DFT results

r²SCAN predicts that Rh2MnIn (Fm-3m) has a net magnetic moment μ of 0.00 μ_B/atom. r²SCAN predicts that HgWO4 (P2/c) has an effective hole mass m$_h$* along the direction of largest mass of 3.80 m_e, a vertical energy spacing from the valence band edge to the next band below of 0.35 eV, a minimum interband spacing to the next-higher band over near-edge electron states of 0.45 eV, a smallest energy separation to the next band among states near the valence band maximum of 0.20 eV, a heavier-carrier mean m* of 1.14 m_e and a ratio of the larger to the smaller of the average electron and hole effective masses of 1.07. Experimentally, NaAlMo2O8 (C2/c) has an optical gap of 4.5 eV (monoclinic, ceramic, diffuse reflectance). HSE predicts that NaAlMo$_2$O$_8$ (C2/c) has a calculated min. direct gap of 5.43 eV. r²SCAN predicts that TlSeH (P2$_1$/m) has an electron band mass of 0.38 m_e. r²SCAN predicts that BaHf(BO$_3$)$_2$ (R$\bar{3}$) has a volumetric mass density of 5.53 g/cc, a ΔE vs. competing phases of -38 meV atom⁻¹ and a cohesion energy of 6.99 eV/atom. LDA gives KCuTe$_2$ (P4/nmm) a net magnetic moment μ of 0.00 μ_B/atom. r2SCAN+rVV10 gives KBaP (P$\bar{6}$2m) (remark: without LO-TO splitting) a highest optical phonon frequency at Γ of 240 cm⁻¹. r2SCAN+D4 gives ZrTiS4 (P2/m) a net magnetic moment μ of 0.00 μ_B/atom.